DFT results

α-cristobalite SiO2(101) with a single-silanol density of 4.9 nm⁻², band of the O-H stretch of hydrogen-bonded OH bonded to Si (one mode per cell) at the reacting site after the step O-H* + MoCl5 → O-MoCl4* + HCl, supercell cross-section 1.6 nm²
functional: r2SCAN+rVV10
remark: not checked against measurements; the product may have lower forms
IR intensity per cell with the field normal to the surface: 72 km/mol